DFT results

diamond cubic Si (Fd-3m), Re on Si's site, charge 0, spin 1/2, about D2d symmetry, nucleus: Si with 4 Si at 2.35 to 2.36 Å, 4.52 Å from the atom with the most spin, mean of 4 alike by DD-PBE0 on HSE06 geometries (remark: a mean over unlike nuclei or directions; the isotropic part lacks core polarization) => isotropic hyperfine constant a(²⁹Si) 1.10 MHz, axial component b of the ²⁹Si hyperfine tensor (A∥ = a + 2b) -0.17 MHz